1. pristine (1̄11) facet of m-ZrO₂, Co atom (bonded to 5 C and Co; one of 2 alike) of intact adsorbed dicobalt hexacarbonyl tert-butylacetylene, 0.75 nm⁻² coverage: r2SCAN+rVV10 (remark: at best metastable, as a reacted form is lower) shortest Co–C bond length 1.72 Å, distance from Co to its farthest bonded C neighbor 1.93 Å, d_Co-Co 2.47 Å, Δz above the uppermost heavy atom of the adsorbate-free surface 2.7 Å